{"formula": "Cu2CdPbS2Se2", "sg": "C2", "xc": "DFT (r2SCAN)", "atomic volume [Å³ per atom]": 23.7}
{"formula": "RuCu2Al2", "sg": "P3m1", "xc": "hybrid DFT (HSE06)", "atomic volume [Å³ per atom]": 14.6}
{"formula": "Tl4O4Cl2IBr", "sg": "Fmm2", "xc": "r2SCAN+D3(BJ)", "atomic volume [Å³ per atom]": 23.0}
{"formula": "KTaAs2", "sg": "I-42d", "case": "+0.8% biaxial strain in the (001) plane", "xc": "r2SCAN+SOC", "atomic volume [Å³ per atom]": 33.7}